First-principles data

- monoclinic In2GaAlP4 (space group No. 8): PET-MAD-S 1.6+D3(BJ) (machine-learned potential) heat of formation -0.5 eV atom⁻¹
- trigonal In2PSb (space group No. 156), P3m1 ordering, 12% unlike pairs: PBE heat of formation -0.1 eV atom⁻¹
- orthorhombic NbWMo2Ge8 (space group No. 47): PBE heat of formation -0.1 eV atom⁻¹
- cubic ZnCo2Se4 (space group No. 227): MACE-MPA-0 (machine-learned potential) heat of formation -0.4 eV atom⁻¹
- tetragonal Sn2PbSi (space group No. 115): PBEsol heat of formation 0.2 eV atom⁻¹
- trigonal AlBP2 (space group No. 156): PBE+D3(BJ) heat of formation 0.0 eV atom⁻¹
- monoclinic Co4B3 (space group No. 15): PET-OMat-S (machine-learned potential) heat of formation -0.3 eV atom⁻¹
- rhombohedral Cd3ZnSeTe3 (space group No. 160): PBE heat of formation -0.5 eV atom⁻¹
- hexagonal HfMoN2 (space group No. 187): PBEsol heat of formation -1.0 eV atom⁻¹
- orthorhombic CuFePCl (space group No. 25): LDA (remark: doubtful: it includes the strain energy of another functional's geometry) heat of formation -0.1 eV atom⁻¹
- NbRh (space group Pmma): PBE (remark: doubtful: it includes the strain energy of another functional's geometry) heat of formation -0.4 eV atom⁻¹
- orthorhombic TaNbN2 (space group No. 25): LDA heat of formation -1.8 eV atom⁻¹
- tetragonal GeZnO2 (space group No. 115): SevenNet-l3i5 (machine-learned potential) heat of formation -1.0 eV atom⁻¹
- orthorhombic Li2Fe2F7 (space group No. 44): PBE+U heat of formation -2.8 eV atom⁻¹
- CdSiN2 (space group R3m): vdW-DF-C09 heat of formation -0.4 eV atom⁻¹
- Sr2AlNbO6 (space group P4/mmm): PBEsol heat of formation -3.1 eV atom⁻¹
- rhombohedral ScBiTi2O6 (space group No. 146): r2SCAN+rVV10 heat of formation -2.8 eV atom⁻¹
- Sr2HfSnO6 (space group P4/mmm): PBEsol heat of formation -2.8 eV atom⁻¹
- Sc2GaAl2N5 (space group R-3m): PET-MAD-S 1.6+D3(BJ) (machine-learned potential) heat of formation -1.6 eV atom⁻¹
- HgZnSTe (space group R3m): LDA (remark: doubtful: it includes the strain energy of another functional's geometry) heat of formation -0.3 eV atom⁻¹
- PtSTe (space group Cm): PBE+D3(BJ) heat of formation -0.4 eV atom⁻¹
- CdBe4S5 (space group R3m): PBEsol heat of formation -0.9 eV atom⁻¹
- rhombohedral ScAlCO (space group No. 166): LAK (remark: doubtful: it includes the strain energy of another functional's geometry) heat of formation -1.9 eV atom⁻¹
- Mg2ZrTiO6 (space group Amm2): PBEsol (remark: doubtful: it includes the strain energy of another functional's geometry) heat of formation -2.8 eV atom⁻¹